Calculations on In_Sn in ordered Sn₀.₅Si₀.₂₅Ge₀.₂₅C (P-4m2) (1 out of 8) with DFT-PBEsol (remark: doubtful) yield a net spin magnetisation per cell of 0.091 μB and a maximum local spin moment of 0.014 μB.
With PBE+D4, we obtain for the (10-10) surface of sodium lithium fluoride (Na₂LiF₃) (P-3m1) (d_slab = 8.2 Å) a calculated energy gap of 5.14 eV.
With DFT-PBEsol, we obtain for Ge_Sc (3-fold site) in a sheet of Sc2 Se1 Te2 (with 25% germanium) a thickness excluding van der Waals radii of 6.894 Å, a mean distance between the dopant and its 3 nearest neighbours of 2.560 Å and an areal strain based on area per atom of -3.575 %.
With DFT-PBEsol, we obtain for a (110)-oriented film of Al-Cu compound AlCu (thickness of about 14 Å, with substitution of the outermost Al by In) an average nearest-neighbour interatomic distance of 2.549 Å, a thickness excluding van der Waals radii of 13.18 Å and a separation between a replacement atom and the closest atom in the rest of the thin film of 2.677 Å.
With PBE0@PBE, we obtain for anatase hafnium(IV) oxide (biaxially strained by -0.5% in the (001) plane) a calculated max. energy gap near E_F of 7.083 eV and a calculated highest occupied to lowest unoccupied eigenvalue gap of 7.083 eV. Experiment gives unstrained HfO2 (phase not stated) a band gap of 5.8 eV.
Calculations on the (10-10) surface of gold copper antimonide (AuCuSb₂) (P-3m1) (d_slab = 14.9 Å) with DFT-r2SCAN yield a work function of 4.51 eV.
Calculations on Al_Si in CsCl-type ruthenium monosilicide (Pm-3m) (1 out of 16) with PET-OMat-S (machine-learned potential) yield a substitution energy E_sub of -0.65 eV.
Calculations on Ga substituting for Sn in alpha-SnO (P4/nmm) (1 in 16) with DFT-r2SCAN yield a DOS near E_F (about ±0.4 eV) of 0.084 states/eV per atom.